First-principles data

| Compound | Symmetry | Case | Method | Remark | Result |
|---|---|---|---|---|---|
| first transition state in the aqueous cleavage of the Si-Ge bond of Si(GeH3)(OH)2-GeH3 (a cluster model of SiGe) by F⁻ with NH4⁺ | - | 3 further explicit waters, etchant at 1 mol/L, its parts already together, associative path; at this point: Si-F forms | B3LYP-D4/C-PCM | - | r(Si–Ge_leaving) 2.438 Å; absolute value of the imaginary frequency 120 cm⁻¹; bond-forming Si–F distance 2.098 Å; entering group–reaction centre–leaving group angle 176 ° |
| amorphous InGaZnO4 (cooled at 3 K/ps) | - | In atom (bonded to 6 O at 2.07 to 2.51 Å), defect-free, quenched sample 2 | r²SCAN | such values missed their lab check, which had only other elements; a learned potential made the glass | quadrupole coupling constant C_Q of ¹¹⁵In -273 MHz; EFG tensor asymmetry 0.63 |
| 3C-SiC | F-43m | Bi on C's site | r²SCAN | - | shortest Bi–Si separation, defect charge +2 2.35 Å; Bi displacement from the ideal lattice site, charge state +2 0.03 Å; shortest Bi–Si separation, defect charge +1 2.35 Å; Bi displacement from the ideal lattice site, charge state +1 0.00 Å |
| indium zinc oxide (amorphous, 1 In per 3 Zn) | - | Zn atom (neighbours O at 1.87, 1.95 and 2.02 Å; H at 1.64 Å; nearest metal Zn at 2.75 Å; 1.64 Å from the defect) at an O vacancy holding one H (charge +1; as H on metal; the missing O was bonded to 4 Zn; nearest metals Zn at 1.7 Å, Zn at 2.0 Å, Zn at 2.4 Å, Zn at 2.6 Å and Zn at 3.4 Å) | r2SCAN ΔSCF | not checked against measurements; a learned potential made the glass; includes a lasting rearrangement of the glass; without the cell's charged background, about 0.2 eV higher per unit of positive charge | core-electron binding energy shift ΔCEBE of Zn 2p from the Zn mean in the defect-free film 0.09 eV |
| the reaction CH3C(CH)CH* → CH3CCH* + CH* on Al/Ni-terminated NiAl(110) | - | - | harmonic transition-state theory on RPBE//rev-vdW-DF2 | - | log10(k_1/s⁻¹), forward step, T = 200 °C 2.8; log10(k_1/s⁻¹), forward step, T = 300 °C 4.5; log10(k_1/s⁻¹), forward step, T = 400 °C 5.8; log10 of the reverse rate coefficient in s⁻¹ per surface site at 300 °C, for unit coverages of the reacting species 4.4 |
| gas-phase reaction TiCl3(dmae) → TiCl3 + dmae | - | dmae: 2-dimethylaminoethoxo | CCSD(T)//PBE0-D3(BJ) | not checked against measurements | BDE at 298 K 459.7 kJ/mol |
| isolated In atom dissolved in a-SiOₓ of composition x = 1.5 | - | lowest-energy site per supercell, averaged over supercells | r2SCAN+rVV10 on r2SCAN geometries | not checked against measurements; the glass is a bond-switching model | (1+/0) defect level above the top of the valence band 2.03 eV |
| single Ir atom on suspended pristine single-layer h-BN, 4% biaxial tension applied | - | adsorbed state, 72-atom supercell of the sheet | r2SCAN+rVV10 | - | energy of the highest occupied state referenced to the atom-side vacuum level -5.09 eV; LUMO energy relative to the vacuum level on the atom's side -4.02 eV |